compound & method & result \\
\hline
cubic xenon(111) grown on α-ThSiO4(100) & r2SCAN+rVV10 with HSE06 band edges & hole barrier from Xe into ThSiO4 0.0751 eV; electron barrier from ThSiO4 into Xe 0.241 eV \\
trigonal magnesium chloride (0001) grown on rhombohedral In6WO12(0001) & r2SCAN+rVV10 with HSE06 band edges & hole barrier from MgCl2 into In6WO12 -1.23 eV; electron barrier from In6WO12 into MgCl2 2.05 eV \\
chalcopyrite copper indium telluride (103) grown on trigonal MgO2H2(0001) & r2SCAN+rVV10 with HSE06 band edges & hole barrier from CuInTe2 into MgO2H2 0.552 eV; electron barrier from MgO2H2 into CuInTe2 -5.16 eV \\
orthorhombic strontium zirconate (010) grown on orthorhombic strontium stannate (010) & r2SCAN+rVV10 with HSE06 band edges & hole barrier from SrZrO3 into SrSnO3 0.0116 eV; electron barrier from SrSnO3 into SrZrO3 1.74 eV \\
hexagonal boron nitride (0001) grown on cubic indium arsenide (111)A, fit 2 & r2SCAN+rVV10 with HSE06 band edges & hole barrier from BN into InAs -2.54 eV; electron barrier from InAs into BN 2.69 eV \\
monoclinic Ba2Bi2O5(10-1) grown on hexagonal boron nitride (0001) & r2SCAN+rVV10 with HSE06 band edges & hole barrier from Ba2Bi2O5 into BN 1.91 eV; electron barrier from BN into Ba2Bi2O5 -0.882 eV \\
orthorhombic yttrium orthoaluminate (100) grown on tetragonal tribarium silicate (112) & r2SCAN+rVV10 with HSE06 band edges & hole barrier from YAlO3 into Ba3SiO5 -2.63 eV; electron barrier from Ba3SiO5 into YAlO3 -0.210 eV \\
rock-salt lithium fluoride (100) grown on orthorhombic platinum dioxide (110) & r2SCAN+rVV10 with HSE06 band edges & hole barrier from LiF into PtO2 -3.31 eV; electron barrier from PtO2 into LiF 6.43 eV \\
cubic potassium zinc fluoride (100) grown on orthorhombic PbBi2S4(001) & r2SCAN+rVV10 with HSE06 band edges & hole barrier from KZnF3 into PbBi2S4 -2.38 eV; electron barrier from PbBi2S4 into KZnF3 2.71 eV \\
hexagonal boron nitride (0001) grown on tetragonal HgCdTe2(001) [zincblende (100)] & r2SCAN+rVV10 with HSE06 band edges & hole barrier from BN into HgCdTe2 -2.10 eV; electron barrier from HgCdTe2 into BN 2.98 eV \\
cubic cobalt aluminate (111) grown on hexagonal molybdenum diselenide (0001) & r2SCAN+rVV10 with HSE06 band edges & hole barrier from CoAl2O4 into MoSe2 -1.53 eV; electron barrier from MoSe2 into CoAl2O4 2.16 eV \\
hexagonal molybdenum diselenide (0001) grown on trigonal lanthanum oxide (0001) & r2SCAN+rVV10 with HSE06 band edges & hole barrier from MoSe2 into La2O3 0.905 eV; electron barrier from La2O3 into MoSe2 -2.97 eV \\
tetragonal SrCu2O2(100) grown on cubic aluminum arsenide (110) & r2SCAN+rVV10 with HSE06 band edges & hole barrier from SrCu2O2 into AlAs -0.863 eV; electron barrier from AlAs into SrCu2O2 0.251 eV \\
tetragonal bismuth oxybromide (001) grown on orthorhombic calcium titanate (010) & r2SCAN+rVV10 with HSE06 band edges & hole barrier from BiOBr into CaTiO3 -0.836 eV; electron barrier from CaTiO3 into BiOBr -1.97 eV \\
cubic zinc selenide (111)A grown on trigonal AgScSe2(10-10), fit 2 & r2SCAN+rVV10 with HSE06 band edges & hole barrier from ZnSe into AgScSe2 -0.822 eV; electron barrier from AgScSe2 into ZnSe 0.169 eV \\
monoclinic scandium tantalate (010) grown on monoclinic zinc metavanadate (001) & r2SCAN+rVV10 with HSE06 band edges & hole barrier from ScTaO4 into ZnV2O6 -0.237 eV; electron barrier from ZnV2O6 into ScTaO4 1.97 eV \\
rock-salt potassium fluoride (100) grown on orthorhombic calcium titanate (010) & r2SCAN+rVV10 with HSE06 band edges & hole barrier from KF into CaTiO3 -2.81 eV; electron barrier from CaTiO3 into KF 1.66 eV \\
cubic gallium arsenide (110) grown on tetragonal copper cadmium germanium selenide (001), fit 2 & r2SCAN+rVV10 with HSE06 band edges & hole barrier from GaAs into Cu2CdGeSe4 -0.405 eV; electron barrier from Cu2CdGeSe4 into GaAs 0.0736 eV \\
Fm-3m MgS(100) on R-3c InF3(10-14) & r2SCAN+rVV10 with HSE06 band edges & hole barrier from MgS into InF3 4.00 eV; electron barrier from InF3 into MgS 1.39 eV \\
orthorhombic calcium titanate (100) grown on titanium dioxide (100) [P4_2/mnm] & r2SCAN+rVV10 with HSE06 band edges & hole barrier from CaTiO3 into TiO2 -0.830 eV; electron barrier from TiO2 into CaTiO3 -0.278 eV \\
P63mc CdBr2(0001) [4H polytype] on P-3m1 Pd3P2S8(0001) & r2SCAN+rVV10 with HSE06 band edges & hole barrier from CdBr2 into Pd3P2S8 -0.796 eV; electron barrier from Pd3P2S8 into CdBr2 0.568 eV \\
hexagonal aluminum nitride (11-20) grown on cubic magnesium stannide (111) & r2SCAN+rVV10 with HSE06 band edges & hole barrier from AlN into Mg2Sn -3.38 eV; electron barrier from Mg2Sn into AlN 2.23 eV \\
trigonal gallium arsenate (01-12) grown on trigonal gallium phosphate (10-12) & r2SCAN+rVV10 with HSE06 band edges & hole barrier from GaAsO4 into GaPO4 -0.150 eV; electron barrier from GaPO4 into GaAsO4 -1.55 eV \\
Fm-3m Li3Sb(110) on F-43m CdTe(110) & r2SCAN+rVV10 with HSE06 band edges & hole barrier from Li3Sb into CdTe 1.06 eV; electron barrier from CdTe into Li3Sb 0.796 eV \\